First-principles data

[r2SCAN] rhombohedral AlGa4N2As3 (space group R3m), -1% uniaxial strain along [1-100]: a-axis lattice constant = 3.648 Å, c-axis lattice parameter = 45.60 Å, theoretical density = 5.257 g/cm^3, ⟨dNN⟩ = 2.165 Å, shortest As–neighbor distance in the first coordination shell = 2.337 Å, longest center-to-vertex distance in the As coordination polyhedron = 2.445 Å